Crystal  Space group  System  Theory  Result
intermetallic ZrRh$_5$Al$_4$  #123  -  r2SCAN  Re(ε) at 633 nm -2.3; Im(ε) at 633 nm 18
potassium sodium gold arsenide (K$_3$NaAu$_2$As$_2$)  #6  -  r²SCAN+rVV10  nearest-neighbour bond length d(Au–As) 2.50 Å; nearest-neighbour bond length d(Na–As) 3.12 Å; nearest-neighbour bond length d(K–As) 3.23 Å; nearest-neighbour bond length d(K–Na) 3.34 Å
CrMnRhGe  F-43m  -  r2SCAN  L* (CIELAB colour) 73; CIELAB a* (+ red, − green) 2; CIELAB b* 1; CIELAB chroma C* 2
MgZr2Ta  Pmmm  -  r2SCAN  formation enthalpy 0.1 eV per atom
Li$_2$ScSbO  #123  -  r2SCAN  electric field gradient (EFG) V$_{zz}$ at lithium nuclei -0.21 ×10²¹ V/m²; (V$_{xx}$ − V$_{yy}$)/V$_{zz}$ at the Li site 0.20; magnitude of e²qQ/h at the Li site 0.203 MHz; highest pure quadrupole resonance frequency of lithium 0.102 MHz; electric field gradient (EFG) V$_{zz}$ at scandium nuclei -7.42 ×10²¹ V/m²; (V$_{xx}$ − V$_{yy}$)/V$_{zz}$ at the Sc site 0.00
PdVS2  R-3m  -  r2SCAN  calculated band gap 0.0 eV
yttrium sulfide (YS$_2$)  #12  -  r2SCAN  bulk modulus B$_0$ 76 GPa
RbNbO(P$_2$O$_7$)  #14  -  r2SCAN  nearest-neighbour bond length d(P–O) 1.48 Å; nearest-neighbour bond length d(Nb–O) 1.72 Å; nearest-neighbour bond length d(Rb–O) 2.79 Å
CeZn3  Pnma  -  r2SCAN  maximum spin moment within an atomic sphere 0.94 μ_B; altermagnetic stabilisation energy, min E$_{other}$ − min E$_{AM}$ -7.6 meV per magnetic atom
La$_6$Ge$_2$SbTe$_3$  #12  -  r²SCAN+rVV10  electric field gradient (EFG) V$_{zz}$ at germanium nuclei 1.10 ×10²¹ V/m²; (V$_{xx}$ − V$_{yy}$)/V$_{zz}$ at the Ge site 0.04; magnitude of e²qQ/h at the Ge site 5.22 MHz; highest pure quadrupole resonance frequency of germanium 0.870 MHz; electric field gradient (EFG) V$_{zz}$ at antimony nuclei 2.29 ×10²¹ V/m²; (V$_{xx}$ − V$_{yy}$)/V$_{zz}$ at the Sb site 0.29
intermetallic Ti$_5$Ni$_4$Ru  #123  -  r2SCAN  average QTAIM charge of Ti 1.35 e; average QTAIM charge of Ni -1.31 e; average QTAIM charge of Ru -1.51 e
intermetallic ScNi$_6$Sn$_6$  #191  -  r2SCAN  scandium 3d density of states at the Fermi energy per eV per scandium atom 0.82; nickel 3d density of states at the Fermi energy per eV per nickel atom 0.49; tin 5s density of states at the Fermi energy per eV per tin atom 0.027; tin 5p density of states at the Fermi energy per eV per tin atom 0.21
C$_{12}$H$_{10}$CoN$_6$O$_6$  #14  -  r²SCAN+rVV10  electric field gradient (EFG) V$_{zz}$ at cobalt nuclei 12.4 ×10²¹ V/m²; (V$_{xx}$ − V$_{yy}$)/V$_{zz}$ at the Co site 0.64; magnitude of e²qQ/h at the Co site 126 MHz; highest pure quadrupole resonance frequency of cobalt 25.8 MHz
barium indium antimonide (Ba$_3$In$_2$Sb$_4$)  #12  -  HSE06  calculated band gap 0.0 eV
intermetallic Nb$_3$Fe$_8$Sn  #156  119Sn Mössbauer spectrum  r2SCAN  chemical isomer shift of tin relative to SnO$_2$ or CaSnO$_3$ 1.29 mm/s; nuclear quadrupole splitting of Sn -0.07 mm/s; electric field gradient (EFG) V$_{zz}$ at tin nuclei 0.83 ×10²¹ V/m²; (V$_{xx}$ − V$_{yy}$)/V$_{zz}$ at the Sn site 0.00
KUWO6  Imma  -  r²SCAN+U  formation enthalpy -2.7 eV per atom